Calculated properties

## amorphous Sb18In12Ge11Te59
r2SCAN+rVV10 results
remark: a learned potential made the glass
density: 5.760 g/cm³
Young's modulus: 24.440 GPa
mean coordination: 2.957
mean bond length: 2.848 Å
formation energy: -0.078 eV/atom

## amorphous 42.3In2O3-54ZnO-3.6Ga2O3 (mol%)
r2SCAN+rVV10 results
remark: a learned potential made the glass
density: 6.501 g/cm³
Young's modulus: 108.606 GPa
mean coordination of the cations: 5.100
mean bond length: 2.101 Å
formation energy: -1.715 eV/atom

## a-As35Ge13Se52
r2SCAN+rVV10 results
remark: a learned potential made the glass
density: 4.34 g/cm³

## amorphous 51.5La2O3-48.5ZrO2 (mol%)
r2SCAN+rVV10 results
remark: a learned potential made the glass
density: 5.888 g/cm³
Young's modulus: 89.277 GPa
mean coordination of the cations: 6.412
mean bond length: 2.364 Å
formation energy: -3.696 eV/atom

## amorphous 84TiO2-16TeO2 (mol%)
r2SCAN+rVV10 results
remark: a learned potential made the glass
density: 4.19 g/cm³

## a-Sb12Ge11As6Te71
r2SCAN+rVV10 results
remark: a learned potential made the glass
density: 5.661 g/cm³
Young's modulus: 21.307 GPa
mean coordination: 2.543
mean bond length: 2.783 Å
formation energy: 0.058 eV/atom

## amorphous In77Ga23 oxide
r2SCAN+rVV10 results
remark: a learned potential made the glass
density: 6.605 g/cm³
Young's modulus: 107.408 GPa
mean coordination of the cations: 5.450
mean bond length: 2.113 Å
formation energy: -1.827 eV/atom

## amorphous 77ZnO-13GeO2-10SiO2 (mol%)
r2SCAN+rVV10 results
remark: a learned potential made the glass
density: 5.12 g/cm³

## amorphous 74.6SnO2-13Ga2O3-12.4ZrO2 (mol%)
r2SCAN+rVV10 results
remark: a learned potential made the glass
density: 6.212 g/cm³
Young's modulus: 134.382 GPa
mean coordination of the cations: 5.703
mean bond length: 2.046 Å
formation energy: -2.007 eV/atom

## a-Si37.3B3.7O17.1N41.9
r2SCAN+rVV10 results
remark: a learned potential made the glass
density: 2.857 g/cm³
Young's modulus: 204.392 GPa
mean coordination of the cations: 3.930
mean bond length: 1.698 Å
formation energy: -1.505 eV/atom

## amorphous Si34Nb33Ta28Pb5 oxide
r2SCAN+rVV10 results
remark: a learned potential made the glass
density: 4.60 g/cm³

## amorphous 48.3ZnO-36.8SnO2-14.9In2O3 (mol%)
r2SCAN+rVV10 results
remark: a learned potential made the glass
density: 6.350 g/cm³
Young's modulus: 105.690 GPa
mean coordination of the cations: 5.169
mean bond length: 2.069 Å
formation energy: -1.694 eV/atom